The initial uptake of tricarbonyl(trimethylenemethane)ruthenium after the inhibitor butanal (100 Pa; a full layer wherever it stays) on pristine Ru(0001) compared to a-TiO2 with a surface OH density of 4.1 per nm² (P_prec = 10 Pa) was studied in transition-state theory on rev-vdW-DF2//r²SCAN+rVV10 (no better than guessing on published processes) (remark: this method missed its lab check on sticking probabilities; first steps on ideal surfaces, not a film's selectivity; one patch of a glass that a learned potential made; this approach missed its lab check on selectivity; uptake on Ru(0001) may be too high; uptake on TiO2 is rough), where its log10 uptake rate on Ru(0001) minus log10 uptake rate on TiO2 at 150 °C equals -2.8 and its log10 uptake rate on Ru(0001) minus log10 uptake rate on TiO2 at 250 °C equals -1.8.